{"compound": "La2RuInC", "space_group": "No. 123", "method": "r2SCAN", "La 5d PDOS per atom integrated over occupied states": 2.1, "barycentre of the filled part of the La 5d band referenced to the Fermi energy [eV]": -2.28, "La 4f PDOS per atom integrated over occupied states": 0.2, "barycentre of the filled part of the La 4f band referenced to the Fermi energy [eV]": -1.59, "Ru 4d PDOS per atom integrated over occupied states": 7.1, "barycentre of the filled part of the Ru 4d band referenced to the Fermi energy [eV]": -2.26}